First-principles data

1. tetragonal Y2Pd4GaSn3 in P-4m2, tetragonal, neutral Sn vacancy (V_Sn) (5-fold site), 30-atom cell, from the pure elements: DFT (r2SCAN) formation energy 1.77 eV
2. rhombohedral Ba2AgCu in R3m, rhombohedral, neutral Ag vacancy (V_Ag), 28-atom cell, from the pure elements: DFT (r2SCAN) formation energy 0.94 eV
3. monoclinic Pb4SnS5 in C2/m, monoclinic, neutral Pb vacancy (V_Pb) (site 1 of 2), 30-atom cell, from the pure elements: rVV10 formation energy 1.92 eV
4. rhombohedral ordered Sn0.0625Ge0.5625Si0.375 in R3m, rhombohedral, neutral Sn antisite on the Si site (Sn_Si) (site 5 of 6), 48-atom cell, from the pure elements: hybrid DFT (HSE06) (remark: doubtful: it includes the strain energy of another functional's geometry) formation energy 0.21 eV